First-principles data

With r²SCAN+rVV10, we obtain for In2ZrSe3 (space group P21/m, #11) an E_above_hull of 39 meV per atom, a cohesive energy E_c of 4.19 eV atom⁻¹ and a crystal density of 5.69 g/cc.
Calculations on ZrCu3Zn9 (space group C2/m, #12) with r2SCAN yield a g(E_F) of 0.29 per eV per atom.